Simulation summary

crystal  system  functional  remark  log₁₀[k∞(100 °C)/(cm³ molec⁻¹ s⁻¹)]  log₁₀[k∞(200 °C)/(cm³ molec⁻¹ s⁻¹)]  log₁₀[k∞(300 °C)/(cm³ molec⁻¹ s⁻¹)]  log₁₀[k∞(400 °C)/(cm³ molec⁻¹ s⁻¹)]
gas-phase ligand exchange Rh(C2H4)2(acac) + Al(CH3)3 → Rh(C2H4)2(CH3) + Al(acac)(CH3)2  acac: acetylacetonate  transition-state theory with Eckart tunneling on r2SCAN-D4//ωB97X-D3(BJ)  not checked against measurements; one step's saddle wasn't found in DFT; a far lower saddle may exist; overstated, as the saddle lies below the reactants  -9.5  -9.5  -10.0  -10.7
the gas-phase insertion MoO2Br2 + SiF2 → MoO2(SiBrF2)Br  -  transition-state theory with Eckart tunneling on CCSD(T)//ωB97X-D3(BJ)  the same calculation in ωB97M-V missed its lab check on rates; a lower saddle may exist; part of the path wasn't followed, so the barrier may be higher; may be far slower at low pressure; its basis overbinds saddles with such heavy atoms, so the barrier is probably too low  -15.4  -15.2  -15.1  -14.9
gas-phase reaction MoOCl4 + Si(NH2)(OSiH3)3 → MoO(NHSi(OSiH3)3)Cl3 + HCl  second reactant: a molecular model of an amino group on oxide; surface modeled: silicon oxynitride  transition-state theory with Eckart tunneling on PBE0-D3(BJ)//ωB97X-D3(BJ)  not checked against measurements  -19.0  -18.6  -18.3  -18.1
gas-phase reaction HfCp2Cl2 + Si(OH)2(OSiH3)2 → Hf(OSi(OH)(OSiH3)2)CpCl2 + CpH  second reactant: a molecular model of a geminal silanol; surface modeled: silica  transition-state theory with Eckart tunneling on PW6B95-D3(BJ)//ωB97X-D3(BJ)  not checked against measurements  -23.2  -22.1  -21.4  -20.8